Simulation summary

Task: estimate the DD-PBE0 on HSE06 geometries result for a vacancy of O next to a vacancy of Si in alpha-quartz SiO2 [P3221] (charge -1, spin 1/2, about C1 symmetry, nucleus: O with 2 Si at 1.67 Å, part of the defect, 2.77 Å from the atom with the most spin).
Answer: isotropic part of the ¹⁷O hyperfine tensor 1.23 MHz, anisotropic part b of the ¹⁷O hyperfine interaction (A∥ = a_iso + 2b) -0.23 MHz, quadrupolar coupling constant χ of oxygen-17 -8.22 MHz and net spin within the atom's Voronoi cell -0.002 electrons